DFT results

formula; case; method; remark; height of the mobile cation above the layer's middle [Å]
single CuInP2S6-type layer of CuLaP2S6; relaxed from a polar start, dipole pointing down; DFT (PBEsol); "the same calculation in r2SCAN+rVV10 missed its lab check; another form is lower than the polar one"; 1.277